Calculated properties

rev-vdW-DF2 on r²SCAN+rVV10 geometries gives the reaction As-As + H2 → As-H + H-As of one molecule with one As-As bond in amorphous As2Se3 (at one 2.54 Å bond picked for a low transition state, with the attacked As bonded to 2 Se and 1 As, and the leaving As to 2 Se and 1 As at angles of 84° and 99° to the bond) (remark: the same calculation in r2SCAN+rVV10 missed its lab check on reaction energies; a learned potential made the glass) a reaction energy relative to the gas-phase molecule and the pristine glass (negative = exothermic) of 0.74 eV.
G0W0@ωB97X-D3(BJ)//ωB97X-D3(BJ) predicts that gaseous Al(OSiH3) (name: (siloxo)aluminium) has a binding energy of occupied level 1, counted from the highest, with levels of like energy grouped of 9.2 eV.